compound; space group; case; theory; remark; result
PtSeTe; C2/m; -; rev-vdW-DF2; doubtful: it includes the strain energy of another functional's geometry; ΔEf -0.3 eV/atom
Ag2CdSiSSe3; Cm; +1% biaxial strain in the (001) plane; HSE12; -; volume 25 Å³ per atom
SrMgCu2Hg2; P-3m1; -; PBEsol; -; min. optical phonon freq. at Γ (imag. as negative) 51.68 cm⁻¹
SrZn; R-3m; -; optB88-vdW; -; "electronic DOS in a window of about ±0.2 eV centered on the Fermi energy 0.896 states/eV per atom; average band velocity magnitude at EF 3.577 10⁵ m/s"
Cs2SiClBr5; I4mm; -; PET-OMAD-S+D3(BJ) (machine-learned potential); -; ΔEf -1.6 eV/atom
Sr2HfPtO6; C2/m; +1.5% biaxial strain in the (001) plane; GAM; -; calculated bandgap energy 1.7 eV
Mg4NiGa; I422; -; PBEsol; -; "elastic tensor component C33 109.2 GPa; elastic tensor component C44 37.28 GPa; νH 0.310"
NbWMo4; P-1; -; vdW-DF2; -; volume 17 Å³ per atom
ordered Cs0.5Rb0.5CaP; P4mm; -; r2SCAN; -; "unit cell dimension a 5.072 Å; c-axis length 7.947 Å; ρ 2.928 g cm⁻³; mean distance to the closest neighbouring atom 3.120 Å"
ordered Zr0.5Ti0.5Se3; Pm; -; r²SCAN+D3(BJ); -; volume 23 Å³ per atom
Mg2ZrO4; C2/m; -; LDA; -; bulk modulus K 145 GPa
ScZrSi2As2; P4mm; -; r²SCAN+SOC; -; ΔEf -0.7 eV/atom